4H-SiC (P63mc), As on Si's site next to interstitial N, 4H polytype, charge +1, C1 symmetry, atom: the defect's N, with 1 C and 2 Si as neighbours by r2SCAN meta-GGA -> highest single-atom vibrational wavenumber with all other atoms frozen 1035 cm-1, Einstein wavenumber along the intermediate principal axis (all other atoms fixed) 904 cm-1, single-atom vibrational frequency in the softest direction with all other atoms frozen 352 cm-1
α-quartz silica (P3221), lithium-boron pair (Li_{i}–B_{Si}), charge +1, spin 1/2, about C1 symmetry, nucleus: B with 3 O at 1.35 to 1.41 Å, part of the defect, 2.49 Å from the atom with the most spin by r²SCAN on HSE06 geometries -> ¹¹B nuclear quadrupole coupling eQV_zz/h 3.53 MHz, ∫(ρ↑ − ρ↓) dV over the atom's Voronoi cell -0.002 electrons
P63mc AlN containing 1.3×10²¹ cm⁻³ of C_Al substitutional defects (2.78% of Al sites), periodic array of neutral dopants, undoped r2SCAN lattice, site symmetry m, no SOC by r2SCAN meta-GGA (remark: not checked against measurements) -> doping-induced valence band edge shift (aligned at the host cores) 0.036 eV, retained spectral weight at the valence band maximum (VBM) 82 %, carbon character of the valence band edge 0.1 %, VB edge exchange splitting (minority spin minus majority spin) 0.004 eV, E_C(doped) − E_C(undoped) with the host cores aligned -0.241 eV, conduction-band-edge spectral weight after doping 56 %
aqueous half-reaction [Ir(NH3)4(H2O)2]⁴⁺ + e⁻ ⇌ [Ir(NH3)4(H2O)2]³⁺ by PBE0-D3(BJ)/SMD//B3LYP-D4 with 12 explicit outer waters (remark: the method's mean absolute error on like measurements is 0.19 V; a structure keeps a stray imaginary mode; a species often fell apart among outer waters) -> standard-state reduction potential referenced to SHE 1.98 V
adsorbate-free Mo(110), one impact of a neutral 5 eV F atom, incidence ⊥ surface, top-layer Mo 0.87 Å off the incident axis, another Mo 0.84 Å off it at depth 2.1 Å, slab T = 0 K, depth from the top host atom (+ below, − above) by r²SCAN molecular dynamics (remark: one trajectory, not a mean) -> projectile depth at 1 fs -2.91 Å, projectile depth at 8 fs -2.28 Å, projectile depth at 14.5 fs -1.64 Å, projectile depth at 21 fs -1.14 Å, projectile depth at 23.7 fs -1.07 Å, projectile depth at 32.1 fs -1.17 Å
HZO (Cmmm), platinum atom occupying a hafnium lattice site (Pt_{Hf}) by r2SCAN meta-GGA -> Bader charge of the Pt atom in charge state +2 2.01 e, Bader charge of the Pt atom in charge state +1 1.87 e, Bader charge of the Pt atom in charge state 0 1.69 e, Bader charge of the Pt atom in charge state -1 1.38 e, Bader charge of the Pt atom in charge state -2 0.96 e, Bader charge of the Pt atom in charge state -4 0.01 e
rutile TiO2 (P42/mnm), interstitial N by r2SCAN meta-GGA -> nearest-neighbor N-O distance (charge state +5) 1.38 Å
C replacing Si at the coincidence-site interface joining the (001) face of B20 CoSi to the Ta-terminated (0001) face of WC-structured TaN, energetically preferred site, 1.54 nm² of interface per solute atom, 8:21 surface cells matched at 0°, mismatch strain of -0.5% and -1.5% taken up by TaN by r2SCAN meta-GGA (remark: an idealized interface, with no sites tried inside the TaN; r2SCAN probably overstates its magnetism; may not be fully relaxed; the host has moments that may be an artifact; the interface was relaxed in a higher electronic state) -> r_min(C–Si) measured from the solute 1.96 Å, r_min(C–Co) measured from the solute 2.01 Å, r_min(C–Ta) measured from the solute 2.14 Å, QTAIM charge of the C solute -1.73 e, Voronoi cell volume of the C solute 10.1 Å^3
gallium nitride, cobalt atom occupying a gallium lattice site (Co_{Ga}), [defect] = 1×10²⁰ cm⁻³, q = +2, ignoring scattering from mobile carriers by HSE06 (partly with r²SCAN force constants) + T-matrix and Boltzmann transport (remark: the same calculation in r2SCAN missed its lab check on dopants that give free carriers; the defect's scattering is probably a little low; the change in the bonds probably reaches beyond the atoms calculated; from a small supercell, whose images affect the defect strongly) -> mean defect-induced phonon scattering rate at 1 THz 0.010 ns⁻¹, mean defect-induced phonon scattering rate at 1.5 THz 0.066 ns⁻¹, mean defect-induced phonon scattering rate at 2 THz 0.27 ns⁻¹, mean defect-induced phonon scattering rate at 3 THz 2.2 ns⁻¹, mean defect-induced phonon scattering rate at 4 THz 11 ns⁻¹, mean defect-induced phonon scattering rate at 6 THz 57 ns⁻¹
polar orthorhombic (Pca21) ZrO2 with In on 6.25% of the cation sites and compensating vacancies on 1.56% of the O sites, (001) film at 0% biaxial strain, one quasi-random Zr30In2O63 cell, uniform polarization reversal with the polar and spacer layers swapping roles by r2SCAN meta-GGA (remark: the same calculation in r2SCAN+rVV10 missed its lab check; real films switch at far lower fields) -> ideal coercive field from the steepest point of the switching energy profile, forward 7.8 MV/cm, intrinsic coercive field from max. dE/dP along the path, backward switching 7.5 MV/cm
CuZn (Pm-3m), under (112)[-1-11] shear, all other stress components relaxed by r2SCAN meta-GGA -> smallest copper–copper separation at maximum stress between atoms that were neighbours at zero strain 2.86 Å, d_max(Cu–Cu) at peak stress over the neighbour pairs of the undeformed lattice 3.03 Å, smallest zinc–zinc separation at maximum stress between atoms that were neighbours at zero strain 2.86 Å, d_max(Zn–Zn) at peak stress over the neighbour pairs of the undeformed lattice 3.03 Å, shortest Cu–Zn bond length at peak stress among bonds present in the unstrained crystal 2.53 Å, length of the longest original Cu–Zn bond at the stress maximum 2.53 Å
bare Ag(111) following hydrogen adsorption, 13.9 × 10¹⁴ cm⁻² H added, 0.86 nm² slab cell by RPBE//r²SCAN+rVV10 (remark: r2SCAN+rVV10 missed its lab check on level shifts) -> surface work function 4.71 eV, Φ(modified) − Φ(unmodified) 0.45 eV